Calculations on the (010) surface of Ta2O5 [Pmmn] (6.5 Å film) with vdW-DF yield an IP of 5.42 eV. With PBE, we obtain for Ge$_\text{As}$ (site 2 of 2) in NbMoAs$_{2}$ [P$\bar{3}$m1] (1/16 substitution) an electronic density of states near the Fermi level (within about 0.4 eV) of 0.470 states/eV per atom. Calculations on a (10-10) film of Al (about 7 Å thick, with Ag for the outermost Al) with PBE yield a computed VBM–CBM gap of 0.00 eV. With r2SCAN, we obtain for the ZrPtSi (010) surface [Pnma] (7.8 Å thick layer) (remark: doubtful: it includes the strain energy of another functional's geometry) an E$_{surf}$ of 2.41 J/m^2. With rVV10, we obtain for a freestanding sheet of ZnCd$_{3}$Se$_{4}$ [I$\bar{4}$2m] (5-layer-thick film) an IP of 5.82 eV. With PBEsol, we obtain for the GaAl$_{2}$N$_{3}$ (100) surface [Cmc2$_{1}$] (4.7 Å thick layer) a mean nearest-neighbor separation of 1.833 angstrom, an extent of the slab's atomic coordinates along the surface normal of 3.218 angstrom and a minimum distance between any two atoms of 1.796 angstrom. Calculations on Cs$_{2}$Te$_{3}$ [Cmc2$_{1}$] with revPBE yield a conduction-band effective mass of 0.48 m0. Experimentally, SnO2 (P42/mnm) has a band gap of 3.5 eV (n-type electrode). With PBE, we obtain for In$_\text{Sn}$ in rutile tin dioxide [P4$_{2}$/mnm] (1/8 substitution) a computed widest gap in the density of states around E$_{F}$ of 0.780 eV and a computed E$_{LUMO}$ − E$_{HOMO}$ of 0.000 eV. With LDA, we obtain for a neutral Zn vacancy (next to 1 S and 3 Se) in Zn2SSe [P3m1] (36-atom cell) a computed widest gap in the density of states around E$_{F}$ of 1.447 eV and a computed E$_{LUMO}$ − E$_{HOMO}$ of 0.000 eV. Calculations on a neutral P-on-Pt antisite (site 4 of 5) in Pt10Tl2AsP [Pmmm] (28-atom cell) with PBEsol yield an electronic density of states near the Fermi level (within about 0.4 eV) of 0.355 states/eV per atom. When CdO (Fm-3m) is measured, a = 4.695 Å (cubic) and the density is 8150 kg/m³ (cubic, 298 K). Calculations on B1 cadmium oxide with r2SCAN yield a lattice parameter a of 4.706 angstrom, a density ρ of 8.184 g/cm³, a mean nearest-neighbor separation of 2.353 angstrom and an average distance from Cd to its 6 nearest neighbors of 2.353 angstrom. Calculations on CdZn3O4 [Cm] with SevenNet-0 (machine-learned potential) yield an average volume per atom of 13.5 A^3/atom. Calculations on the TiRuAgAl (110) surface [F$\bar{4}$3m] (8.9 Å thick layer) with PBE yield an E$_{surf}$ of 1.47 J/m^2. With PBE, we obtain for Ni$_{3}$Sn$_{2}$S$_{2}$ [R$\bar{3}$m] (remark: doubtful: differences from other cells or methods may come from unequal k-meshes, smearings or other settings) a highest phonon frequency at q = 0 for the cell used in the calculation of 377.3 cm-1. Calculations on v$_\text{Na}^{0}$ in NaLiNb$_{2}$O$_{6}$ [R3] (40-atom supercell) with PBE yield an avg. 1NN radial relaxation around the defect (+ outward, − inward) of 0.064 angstrom and a maximum atomic displacement in the host lattice of 0.088 angstrom. Calculations on I$_\text{Se}$ (site 1 of 3) in In$_{3}$GaSe$_{3}$S [P3m1] (1/12 substitution) with PBE+D3(BJ) (remark: doubtful) yield a substitution energy E$_{sub}$ of 0.83 eV. With LDA, we obtain for MgCd2Zn3O6 [P31m] an average volume per atom of 12.9 A^3/atom. With LDA, we obtain for Bi$_\text{Si}$ (next to 6 Si, 1 Ti, 3 W and 2 Zr) in ZrW$_{2}$TiSi$_{4}$ [Pmm2] (1/16 substitution) a lattice parameter a of 3.031 angstrom, a b-axis lattice constant of 7.815 angstrom, a unit cell dimension c of 5.259 angstrom, an average distance from the impurity site to the 12 nearest atoms of 2.937 angstrom and a relative change in mean atomic volume of 2.659 %. Calculations on the FeCoO$_{2}$ (110) surface [P4/mmm] (8.5 Å thick layer) with revPBE (remark: not the ground state) yield an electronic density of states near the Fermi level (within about 0.2 eV) of 0.499 states/eV per atom, a spin polarization near the Fermi level of -94.56 % and a highest spin magnetic moment among all atomic sites of 3.705 μB. Calculations on the Au$_{5}$Ag (100) surface [C2/m] (7.2 Å thick layer) with PBE yield an electron work function of 5.10 eV. Calculations on the zinc-blende aluminum phosphide (110) surface [F$\bar{4}$3m] (5.8 Å thick layer) with WC (remark: doubtful: it includes the strain energy of another functional's geometry) yield an E$_{surf}$ of 1.10 J/m^2. With PBEsol, we obtain for In$_{3}$PAsSb [Cm] an average volume per atom of 29.2 A^3/atom. Calculations on the (11-20) surface of Ga2NP [P3m1] (3.5 Å film) with PBE yield an IP of 5.47 eV. With r2SCAN+D3(BJ), we obtain for a freestanding sheet of 3R-tungsten disulfide [R3m] (1 layer thick) a cleaving energy of 0.45 J/m^2.